hexagonal lanthana in P-3m1, substitutional Zr impurity at the La site adjacent to a H interstitial, charge +1, spin 1/2, about C1 symmetry, nucleus: O with 1 H at 1.02 Å and 5 La at 2.47 to 2.94 Å, 1.02 Å from the atom with the most spin / HSE06 (remark: this charge is never the stable one) / ¹⁷O hyperfine coupling (Axx + Ayy + Azz)/3 -115 MHz / A_dip(¹⁷O) (A∥ = A_iso + 2A_dip) -16.7 MHz / electric quadrupole interaction constant eQV_zz/h of O-17 -6.06 MHz / η 0.12 / integrated spin magnetization in the atom's Voronoi volume 0.102 electrons / net s-electron spin within the atom's projector augmented-wave sphere 0.013 electrons
β-Ga2O3 in C2/m, Ta on Ga's site, charge +1, spin 1/2, on the Ga site with 6 O at a mean 2.00 Å, about Cs symmetry, nucleus: O with 4 Ga at 1.87 to 2.09 Å, 3.66 Å from the atom with the most spin, mean of 2 alike / HSE06 (remark: sensitive to the k-mesh) / ¹⁷O hyperfine coupling (Axx + Ayy + Azz)/3 -5.52 MHz / A_dip(¹⁷O) (A∥ = A_iso + 2A_dip) -0.64 MHz / electric quadrupole interaction constant eQV_zz/h of O-17 -2.41 MHz / η 0.29 / integrated spin magnetization in the atom's Voronoi volume 0.004 electrons / net s-electron spin within the atom's projector augmented-wave sphere 0.001 electrons
monoclinic zirconium dioxide, substitutional Mg impurity at the Zr site adjacent to a substitutional Ta impurity at the Zr site, charge -2, spin 1/2, about C1 symmetry, nucleus: O with 1 Ta at 2.02 Å and 2 Zr at 2.09 to 2.14 Å, 2.02 Å from the atom with the most spin / HSE06 / ¹⁷O hyperfine coupling (Axx + Ayy + Azz)/3 3.86 MHz / A_dip(¹⁷O) (A∥ = A_iso + 2A_dip) -2.72 MHz / electric quadrupole interaction constant eQV_zz/h of O-17 -1.58 MHz / η 0.77 / integrated spin magnetization in the atom's Voronoi volume 0.031 electrons / net s-electron spin within the atom's projector augmented-wave sphere -0.001 electrons
tetragonal germania, substitutional Ga impurity at the Ge site adjacent to a substitutional Si impurity at the Ge site, charge 0, spin 1/2, about Cs symmetry, nucleus: O with 3 Ge at 1.86 to 1.92 Å, 2.6 Å from the atom with the most spin, mean of 2 alike / HSE06 / ¹⁷O hyperfine coupling (Axx + Ayy + Azz)/3 -2.00 MHz / A_dip(¹⁷O) (A∥ = A_iso + 2A_dip) -4.35 MHz / electric quadrupole interaction constant eQV_zz/h of O-17 7.68 MHz / η 0.05 / integrated spin magnetization in the atom's Voronoi volume 0.021 electrons / p-projected spin magnetization within the atom's PAW sphere 0.019 electrons
monoclinic hafnia in P21/c, substitutional F impurity at the O site adjacent to a substitutional Nb impurity at the Hf site, charge +1, spin 1/2, on the O site with 3 Hf at a mean 2.08 Å, about C1 symmetry, nucleus: O with 1 Nb at 2.08 Å and 3 Hf at 2.17 to 2.28 Å, 2.08 Å from the atom with the most spin / PBEsol on HSE06 geometries / ¹⁷O hyperfine coupling (Axx + Ayy + Azz)/3 2.96 MHz / A_dip(¹⁷O) (A∥ = A_iso + 2A_dip) -4.14 MHz / electric quadrupole interaction constant eQV_zz/h of O-17 -1.55 MHz / integrated spin magnetization in the atom's Voronoi volume 0.034 electrons
alpha-quartz SiO2 in P3221, Pb on Si's site, charge -1, spin 1/2, about C1 symmetry, nucleus: O with 2 Si at 1.59 to 1.60 Å, 4.52 Å from the atom with the most spin / HSE06 / ¹⁷O hyperfine coupling (Axx + Ayy + Azz)/3 -8.59 MHz / A_dip(¹⁷O) (A∥ = A_iso + 2A_dip) -1.54 MHz / electric quadrupole interaction constant eQV_zz/h of O-17 -5.17 MHz / η 0.25 / integrated spin magnetization in the atom's Voronoi volume 0.009 electrons / net s-electron spin within the atom's projector augmented-wave sphere 0.001 electrons
ordered Hf0.5Zr0.5O2 in Pc, substitutional Al impurity at the Hf site adjacent to a substitutional N impurity at the O site, polar orthorhombic phase, Hf and Zr in alternate (001) planes, charge -1, spin 1/2, on the O site with 2 Hf and 1 Zr at a mean 2.11 Å, about C1 symmetry, nucleus: O with 1 Al at 1.99 Å, 1 Hf at 2.01 Å and 1 Zr at 2.14 Å, 2.64 Å from the atom with the most spin / DD-PBE0 on HSE06 geometries (remark: this charge is never the stable one) / ¹⁷O hyperfine coupling (Axx + Ayy + Azz)/3 -7.83 MHz / A_dip(¹⁷O) (A∥ = A_iso + 2A_dip) -4.41 MHz / integrated spin magnetization in the atom's Voronoi volume 0.025 electrons
tetragonal hafnium silicate (HfSiO4) in I41/amd, substitutional F impurity at the O site adjacent to a Si antisite on the Hf site, charge +2, spin 1/2, about C1 symmetry, nucleus: O with 2 Si at 1.71 to 1.77 Å and 1 Hf at 2.56 Å, 2.64 Å from the atom with the most spin / PBEsol on HSE06 geometries / ¹⁷O hyperfine coupling (Axx + Ayy + Azz)/3 -8.20 MHz / A_dip(¹⁷O) (A∥ = A_iso + 2A_dip) -5.04 MHz / electric quadrupole interaction constant eQV_zz/h of O-17 -6.24 MHz / integrated spin magnetization in the atom's Voronoi volume 0.030 electrons
theta-aluminum oxide, substitutional Mg impurity at the Al site adjacent to a substitutional Mg impurity at the Al site, charge +1, spin 3/2, on the Al site with 4 O at a mean 1.77 Å and the Al site with 6 O at a mean 1.93 Å, about C1 symmetry, nucleus: O with 3 Al at 1.79 to 1.97 Å, 4.74 Å from the atom with the most spin / DD-PBE0 on HSE06 geometries / ¹⁷O hyperfine coupling (Axx + Ayy + Azz)/3 -20.4 MHz / A_dip(¹⁷O) (A∥ = A_iso + 2A_dip) -15.9 MHz / electric quadrupole interaction constant eQV_zz/h of O-17 -2.03 MHz / integrated spin magnetization in the atom's Voronoi volume 0.276 electrons
magnesium oxide (MgO), substitutional N impurity at the O site adjacent to a substitutional N impurity at the O site, charge -1, spin 1/2, about D2h symmetry, nucleus: O with 6 Mg at 2.07 to 2.11 Å, 3.02 Å from the atom with the most spin, mean of 4 alike / HSE06 / ¹⁷O hyperfine coupling (Axx + Ayy + Azz)/3 1.08 MHz / A_dip(¹⁷O) (A∥ = A_iso + 2A_dip) -0.09 MHz / electric quadrupole interaction constant eQV_zz/h of O-17 0.41 MHz / η 0.29 / integrated spin magnetization in the atom's Voronoi volume -0.001 electrons / p-projected spin magnetization within the atom's PAW sphere -0.001 electrons
rutile (titanium dioxide), substitutional Ga impurity at the Ti site adjacent to a H interstitial, charge -1, spin 1/2, about C1 symmetry, nucleus: O with 3 Ti at 1.87 to 2.04 Å, 2.04 Å from the atom with the most spin / r²SCAN on HSE06 geometries (remark: in a test radical the isotropic part was over 25% off the all-electron value) / ¹⁷O hyperfine coupling (Axx + Ayy + Azz)/3 3.44 MHz / A_dip(¹⁷O) (A∥ = A_iso + 2A_dip) -1.88 MHz
cubic Y2O3 in Ia-3, Ca on Y's site next to a vacancy of O, charge 0, spin 1/2, on the Y site with 6 O at a mean 2.28 Å, about C1 symmetry, nucleus: O with 4 Y at 2.26 to 2.33 Å, 2.3 Å from the atom with the most spin / PBEsol on HSE06 geometries / ¹⁷O hyperfine coupling (Axx + Ayy + Azz)/3 -8.22 MHz / A_dip(¹⁷O) (A∥ = A_iso + 2A_dip) -1.38 MHz / electric quadrupole interaction constant eQV_zz/h of O-17 -0.98 MHz / integrated spin magnetization in the atom's Voronoi volume 0.032 electrons
zinc oxide (ZnO), substitutional Cu impurity at the Zn site adjacent to a substitutional Na impurity at the Zn site, charge 0, spin 1, about Cs symmetry, nucleus: O with 1 Cu at 1.89 Å and 3 Zn at 2.02 to 2.04 Å, 1.89 Å from the atom with the most spin, mean of 2 alike / HSE06 / ¹⁷O hyperfine coupling (Axx + Ayy + Azz)/3 -24.6 MHz / A_dip(¹⁷O) (A∥ = A_iso + 2A_dip) -18.9 MHz / electric quadrupole interaction constant eQV_zz/h of O-17 -4.61 MHz / η 0.12 / integrated spin magnetization in the atom's Voronoi volume 0.245 electrons / net s-electron spin within the atom's projector augmented-wave sphere 0.008 electrons
tetragonal zirconium silicate (ZrSiO4) in I41/amd, H interstitial adjacent to a H interstitial, charge +1, spin 1/2, about C1 symmetry, nucleus: O with 1 Si at 1.62 Å and 2 Zr at 2.22 to 2.25 Å, 2.25 Å from the atom with the most spin / r²SCAN on HSE06 geometries (remark: this charge is never the stable one; in a test radical the isotropic part was over 25% off the all-electron value) / ¹⁷O hyperfine coupling (Axx + Ayy + Azz)/3 1.48 MHz / A_dip(¹⁷O) (A∥ = A_iso + 2A_dip) -1.26 MHz